First-principles data

compound; case; method; remark; segregation energy from the film's middle (negative if favorable) [eV per Ba]
slab model of the tetragonal HfO₂ (101) surface (P42/nmc, free-standing, 6 cation layers); 3.6 × 3.6 × 5.2 Å cell setting, bare surfaces, 1 Hf replaced by Ba in the 2nd cation layer and 1 O removed from the slab per 45 Å² cell; LDA on r2SCAN+rVV10 geometries; "the same calculation in r2SCAN+rVV10 missed its lab check; the doped film is only metastable; includes the doped film's leaving its phase with the dopants in the middle"; -0.248